cubic Ir (Fm3̄m), self-supporting film (orientation (110), thickness 3 nm), 22 ML thick by DFT (r2SCAN) => relaxed interlayer spacing d_1,2 (layers numbered from the top) 1.175 angstrom, relaxed interlayer spacing d_2,3 (layers numbered from the top) 1.433 angstrom, relaxed interlayer spacing d_3,4 (layers numbered from the top) 1.357 angstrom
tetragonal NbP (I4₁md), self-supporting film (orientation (100), thickness 0.67 nm), 4 ML thick by DFT (r2SCAN) => relaxed interlayer spacing d_1,2 (layers numbered from the top) 1.548 angstrom, relaxed interlayer spacing d_2,3 (layers numbered from the top) 1.748 angstrom, relaxed interlayer spacing d_3,4 (layers numbered from the top) 1.548 angstrom
cubic Cu (Fm3̄m), self-supporting film (orientation (110), thickness 4.05 nm), 32 ML thick by DFT (r2SCAN) => relaxed interlayer spacing d_1,2 (layers numbered from the top) 1.140 angstrom, relaxed interlayer spacing d_2,3 (layers numbered from the top) 1.317 angstrom, relaxed interlayer spacing d_3,4 (layers numbered from the top) 1.254 angstrom
TiN (Fm-3m), free-standing 1.1 nm thick (111) film, 9 atomic layers, both faces Ti-terminated by DFT (r2SCAN) (remark: magnetic here, unlike the bulk, perhaps spuriously) => relaxed interlayer spacing d_1,2 (layers numbered from the top) 1.128 angstrom, relaxed interlayer spacing d_2,3 (layers numbered from the top) 1.233 angstrom, relaxed interlayer spacing d_3,4 (layers numbered from the top) 1.246 angstrom
cubic Ag (Fm3̄m), self-supporting film (orientation (111), thickness 1.9 nm), 8 ML thick by DFT (r2SCAN) => relaxed interlayer spacing d_1,2 (layers numbered from the top) 2.349 angstrom, relaxed interlayer spacing d_2,3 (layers numbered from the top) 2.352 angstrom, relaxed interlayer spacing d_3,4 (layers numbered from the top) 2.354 angstrom
cubic Pt (Fm3̄m), self-supporting film (orientation (111), thickness 2.94 nm), 13 ML thick by DFT-PBEsol => relaxed interlayer spacing d_1,2 (layers numbered from the top) 2.279 angstrom, relaxed interlayer spacing d_2,3 (layers numbered from the top) 2.252 angstrom, relaxed interlayer spacing d_3,4 (layers numbered from the top) 2.254 angstrom
cubic NiSi₂ (Fm3̄m), self-supporting film (orientation (111), thickness 1.24 nm), 12 atomic planes, both surfaces ending in Si 0.78 Å above the adjacent Ni plane as cut, ordered H overlayer adsorbed on the upper surface at a coverage of 8 atoms nm⁻² by DFT (r2SCAN) => relaxed interlayer spacing d_1,2 (layers numbered from the top) 0.859 angstrom, relaxed interlayer spacing d_2,3 (layers numbered from the top) 0.512 angstrom, relaxed interlayer spacing d_3,4 (layers numbered from the top) 1.707 angstrom
cubic CoSi₂ (Fm3̄m), self-supporting film (orientation (111), thickness 4.91 nm), 48 atomic layers, Si termination top and bottom, bulk-truncated d12(Si–Co) = 0.77 Å by DFT (r2SCAN) => relaxed interlayer spacing d_1,2 (layers numbered from the top) 0.649 angstrom, relaxed interlayer spacing d_2,3 (layers numbered from the top) 0.770 angstrom, relaxed interlayer spacing d_3,4 (layers numbered from the top) 1.516 angstrom